DFT results

Formula; Symmetry; Functional; Remark; Atomic volume [Å^3/atom]
NbHfCl6; Fm-3m; DFT-PBEsol; doubtful; 28.6